Crystal, Symmetry, Theory, Remark, Energy of mixing from SrZn2GeSi and SrCd2GeSi in the I4mm structure [meV/atom]
Cd3Ge2Si2Sr2Zn, #5, PET-OMAD-S (machine-learned potential), doubtful: the cell and its end members may not have kept one structure, 10.15